Calculated properties

intermetallic NbIrCuAl (space group P42/mmc) by PBEsol+DMFT -> largest lasting moment of a d shell in the paramagnet 0.137 μB, largest instantaneous moment of a d shell 1.713 μB, mass enhancement of the quasiparticles 1.084